Calculated properties

At the DFT-HSE06 level, Ba2TiRuO6 in P4/mmm, no. 123 (biaxially strained by -1.5% in the (001) plane) (remark: doubtful) shows a net moment of 0.20 μB/atom.
At the SCAN level, V2PtNiSi2 in R3m, no. 160 shows a volume of 14.6 Å³/atom.
In the lab, SnS (Pnma) shows a formation enthalpy of -100 kJ/mol (298 K). According to PET-MAD-S 1.6 (machine-learned potential), SnS in Pnma, no. 62 has an energy of formation of -0.51 eV/atom.
At the DFT-PBE level, KInSn in F-43m, no. 216 shows a bulk modulus of 22 GPa.